## cubic TiMo2Ir (space group F-43m, no. 216)
MS1 results
mean density of states in a window of roughly ±0.2 eV centred on E_F: 0.737 states/eV per atom
mean carrier speed at the Fermi energy: 3.539 10⁵ m/s

## IrAl2 (space group Immm)
r²SCAN results
mean density of states in a window of roughly ±0.2 eV centred on E_F: 0.169 states/eV per atom
mean carrier speed at the Fermi energy: 8.334 10⁵ m/s